Simulation summary

Calculations on the Pt interstitial (Pt_i) in cubic O3Sc2 (Ia-3, no. 206) with DD-RSH-CAM (remark: the guest may have taken a host atom's site) yield a distance between Pt and its nearest neighbor O in the -2 charge state of 2.30 Å.